Calculated properties

amorphous SiO<sub>2</sub> with 4.1 OH/nm², reaction [CH2O3S]H* + RuO4 → [CH2O3S]ORuO2(OH)* at a full inhibitor layer of methanesulfonic acid (bound by MeSO3H + OH* → CH3SO3* + H2O; 3.4 per nm²), 1.45 nm² cell, gas at 10 Pa
functional: transition-state theory on r2SCAN+rVV10
remark: not checked against measurements; an unconfirmed saddle; one patch of a glass that a learned potential made; the slab has a lower form; with estimated vibrations
log10 of the net rate per site in s⁻¹, ignoring competing reactions (150 °C): -10.2
log10 of the net rate per site in s⁻¹, ignoring competing reactions (250 °C): -8.2
log10 of the net rate per site in s⁻¹, ignoring competing reactions (350 °C): -6.9

clean (111) surface of copper, reaction Hf(NMe2)4 → C8H23HfN4* + H* (by C-H scission; Hf(NMe2)4 = tetrakis(dimethylamido)hafnium) at a full inhibitor layer of CF3COOH (bound by CF3COOH → C2O2F3* + ½ H2; 6.1 per nm²), 1.48 nm² cell, gas at 10 Pa
functional: transition-state theory on optB88-vdW//r2SCAN+rVV10
remark: not checked against measurements; a higher saddle may lie on the way; a product has no bond to the surface, and might desorb; a surface atom is drawn up, over an unknown barrier; an unconfirmed saddle; the adsorbed precursor is ionized, so this holds only at about one per cell; the inhibitors move aside, over an unknown barrier; with estimated vibrations
log10 of the net rate per site in s⁻¹, ignoring competing reactions (150 °C): -26.8
log10 of the net rate per site in s⁻¹, ignoring competing reactions (250 °C): -22.6
log10 of the net rate per site in s⁻¹, ignoring competing reactions (350 °C): -19.8

amorphous HfO<sub>2</sub> with 6.7 OH/nm², reaction HfCl4 → HfCl3* + Cl* at a full inhibitor layer of ethanol (bound by EtOH + OH* → C2H5O* + H2O; 5.9 per nm²), less one molecule per cell,, 1.19 nm² cell, gas at 10 Pa
functional: transition-state theory on HSE06-D3(BJ)//r2SCAN+rVV10
remark: not checked against measurements; one patch of a glass that a learned potential made; the product can fall back, so it assumes a further step that takes 1 s; the top may be a constrained point on the way into the layer; with estimated vibrations
log10 of the net rate per site in s⁻¹, ignoring competing reactions (150 °C): -0.4
log10 of the net rate per site in s⁻¹, ignoring competing reactions (250 °C): -2.9
log10 of the net rate per site in s⁻¹, ignoring competing reactions (350 °C): -4.6

amorphous Si<sub>3</sub>N<sub>4</sub> film surface with NH<sub>2</sub> and NH site densities of 4.3 and 4.3 nm⁻², respectively, reaction N-H* + Ru(tmm)(CO)3 → N-Ru(CO)3(tmm·H)* (Ru(tmm)(CO)3 = tricarbonyl(trimethylenemethane)ruthenium) at a full inhibitor layer of benzoic acid (bound by PhCOOH + NH2* → C7H5O2* + NH3; 4.3 per nm²), 1.16 nm² cell, gas at 10 Pa
functional: transition-state theory on optB88-vdW//r2SCAN+rVV10
remark: not checked against measurements; from a constrained structure, not a true saddle; its edge-sharing tetrahedra may be unusually reactive; one patch of a glass that a learned potential made; the final products' energy is unknown; the slab has a lower form; with estimated vibrations
log10 of the net rate per site in s⁻¹, ignoring competing reactions (150 °C): -52.6
log10 of the net rate per site in s⁻¹, ignoring competing reactions (250 °C): -42.7
log10 of the net rate per site in s⁻¹, ignoring competing reactions (350 °C): -35.9

clean (110) surface of tungsten, reaction MoOCl4 → MoOCl3* + Cl* at a full inhibitor layer of (dimethylamino)trimethylsilane (bound by SiMe3(NMe2) → SiC5H14N* + ½ H2; 2.0 per nm²), less one molecule per cell,, 1.48 nm² cell, gas at 10 Pa
functional: transition-state theory on r2SCAN+rVV10
remark: not checked against measurements; with estimated vibrations
log10 of the net rate per site in s⁻¹, ignoring competing reactions (250 °C): 4.2
log10 of the net rate per site in s⁻¹, ignoring competing reactions (400 °C): 4.1
log10 of the net rate per site in s⁻¹, ignoring competing reactions (550 °C): 4.1

clean (0001) surface of ruthenium, reaction Ru(C6H6)(chd) → Ru(chd)* + C6H6* (Ru(C6H6)(chd) = (benzene)(1,3-cyclohexadiene)ruthenium) at a full inhibitor layer of bis(dimethylamino)dimethylsilane (bound by SiMe2(NMe2)2 → SiC6H17N2* + ½ H2; 1.9 per nm²), 1.57 nm² cell, gas at 10 Pa
functional: transition-state theory on optB88-vdW//r2SCAN+rVV10
remark: not checked against measurements; a higher saddle may lie on the way; an unconfirmed saddle; the inhibitors move aside, over an unknown barrier; the product can fall back, so it assumes a further step that takes 1 s; with estimated vibrations
log10 of the net rate per site in s⁻¹, ignoring competing reactions (150 °C): -6.4
log10 of the net rate per site in s⁻¹, ignoring competing reactions (250 °C): -6.2
log10 of the net rate per site in s⁻¹, ignoring competing reactions (350 °C): -7.4

(2×1)-O/Mo(110) with 1/2 ML of O at 3-fold sites, reaction Hf(NMe2)4 → C8H23HfN4* + H* (by C-H scission, with the H going to the surface's O; Hf(NMe2)4 = tetrakis(dimethylamido)hafnium), 1.12 nm² cell, gas at 10 Pa
functional: transition-state theory on rev-vdW-DF2//r2SCAN+rVV10
remark: this method missed its lab check on sticking probabilities; crowded by its periodic images; other bonds change too; the adsorbed molecule has a nearly broken bond; the product can fall back, so it assumes a further step that takes 1 s; with estimated vibrations
log10 of the net rate per site in s⁻¹, ignoring competing reactions (150 °C): -10.5
log10 of the net rate per site in s⁻¹, ignoring competing reactions (250 °C): -8.6
log10 of the net rate per site in s⁻¹, ignoring competing reactions (350 °C): -7.3
log10 of the net rate per site in s⁻¹, ignoring competing reactions (450 °C): -7.9

amorphous Al2O3 with 7.2 OH per nm², reaction O-H* + SiMe2(nBu)(NMe2) → O-SiMe2(nBu)* + HNMe2 (SiMe2(nBu)(NMe2) = butyl(dimethylamino)dimethylsilane), 2.22 nm² cell, gas at 10 Pa
functional: transition-state theory on optB88-vdW//r2SCAN+rVV10
remark: r2SCAN+rVV10 missed its lab check on sticking probabilities; a lower path may exist; one patch of a glass that a learned potential made; the slab has a lower form
log10 of the net rate per site in s⁻¹, ignoring competing reactions (150 °C): -0.1
log10 of the net rate per site in s⁻¹, ignoring competing reactions (250 °C): -0.5
log10 of the net rate per site in s⁻¹, ignoring competing reactions (350 °C): -1.2
log10 of the net rate per site in s⁻¹, ignoring competing reactions (450 °C): -1.7